Computed values

1. Rb2LiCuTe2 (space group P-4m2): r2SCAN+rVV10 V/N 29.8 Å3/atom